Computed values

At the PBEsol ΔSCF on r²SCAN+rVV10 geometries level, a surface Ga atom (bonded to H and 3 N; 0.1 Å above the adsorbate-free surface's top heavy atom; one of 2 alike) beside reacted trisilylamine (split into H7NSi3 (on N) and 2 × H (on Ga)) on clean GaN(10-10) (areal coverage of 1.01 per square nanometer) (remark: its lab check passed, but had no case like this; its calibration, in a metal, may not carry over; other products may be lower) shows an EB(Ga 2p3/2) (adsorbate-free surface E_vac = 0, calibrated to one experimental line) of 1121.83 eV.
At the r2SCAN level, an O atom (bonded to 4 In; 3.23 Å from the defect) at an O vacancy holding two H (charge 0; as two H on metals; the missing O was bonded to 3 In and 1 Ga; nearest metals Ga at 1.8 Å, In at 2.3 Å, In at 2.4 Å, In at 2.5 Å and In at 3.6 Å) in a-InGaZnO (In:Ga:Zn = 10:1:1) (remark: such values missed their lab check; a learned potential made the glass; includes a lasting rearrangement of the glass) shows a ¹⁷O quadrupole coupling constant (C_Q) of -0.82 MHz and an electric field gradient asymmetry parameter of 0.35.
At the level of a collision-limit estimate on ωB97M(2)//PBE0-D3(BJ), the gas-phase reaction Pd(PF3)4 → Pd(PF3)3 + PF3 (remark: not checked against measurements) shows a maximum possible log10 k∞ at 200 °C, k∞ in s⁻¹ of 9.8, a maximum possible log10 k∞ at 300 °C, k∞ in s⁻¹ of 11.6 and a maximum possible log10 k∞ at 400 °C, k∞ in s⁻¹ of 12.8.
At the binary-encounter-Bethe (BEB) theory on G0W0 levels//ωB97X-D3(BJ) level, gaseous AlMe(OH2) (name: aqua(methyl)aluminium) (remark: not checked against measurements) shows a total ionisation cross section σ_ion for 50 eV electrons of 10.3 Å², a total ionisation cross section σ_ion for 70 eV electrons of 10.3 Å², a total ionisation cross section σ_ion for 100 eV electrons of 9.63 Å², a total ionisation cross section σ_ion for 200 eV electrons of 7.26 Å², a total ionisation cross section σ_ion for 500 eV electrons of 4.13 Å² and a total ionisation cross section σ_ion for 1000 eV electrons of 2.47 Å².